{"formula": "AgPbPuCl6", "sg": "P42nm", "xc": "r²SCAN+U", "spontaneous magnetization [T]": 0.21}
{"formula": "Mn2Pd4InSb", "sg": "No. 166", "xc": "r2SCAN", "spontaneous magnetization [T]": 0.79, "P(E_F) [%]": -18}
{"formula": "Ca8Ag2Si", "sg": "No. 8", "xc": "r2SCAN", "spontaneous magnetization [T]": 0.013, "P(E_F) [%]": 45}
{"formula": "MnPtCr2O8", "sg": "No. 65", "xc": "r²SCAN+U", "spontaneous magnetization [T]": 0.099, "P(E_F) [%]": 100}
{"formula": "Y6ScMg5", "sg": "No. 71", "xc": "r2SCAN", "spontaneous magnetization [T]": 0.017, "P(E_F) [%]": 13}
{"formula": "Na2InUCl8", "sg": "No. 10", "xc": "r²SCAN+U", "spontaneous magnetization [T]": 0.11}
{"formula": "FeNi2Ir", "sg": "No. 123", "xc": "r2SCAN", "spontaneous magnetization [T]": 1.30, "P(E_F) [%]": 4}
{"formula": "YFe4B2", "sg": "Cmmm", "xc": "r2SCAN", "spontaneous magnetization [T]": 1.19, "P(E_F) [%]": -29}
{"formula": "Na3Pd5F12", "sg": "No. 12", "xc": "r2SCAN", "spontaneous magnetization [T]": 0.12, "P(E_F) [%]": -100}
{"formula": "Y6Cu2Zn", "sg": "Immm", "xc": "r2SCAN", "spontaneous magnetization [T]": 0.016, "P(E_F) [%]": 7}
{"formula": "Ag2Cu3F8", "sg": "No. 2", "xc": "r²SCAN+U", "spontaneous magnetization [T]": 0.20}
{"formula": "Rb2AgU3S8", "sg": "No. 8", "xc": "r²SCAN+rVV10", "spontaneous magnetization [T]": 0.14}
{"formula": "CsYCoBr6", "sg": "No. 5", "xc": "r²SCAN+U+rVV10", "spontaneous magnetization [T]": 0.10}
{"formula": "La2Ni3RuP4", "sg": "P-4m2", "xc": "r2SCAN", "spontaneous magnetization [T]": 0.047, "P(E_F) [%]": 13}
{"formula": "Sr2BiCrO6", "sg": "No. 12", "xc": "r²SCAN+U", "spontaneous magnetization [T]": 0.27}
{"formula": "GaCr3S5", "sg": "P1", "xc": "r2SCAN", "spontaneous magnetization [T]": 0.20}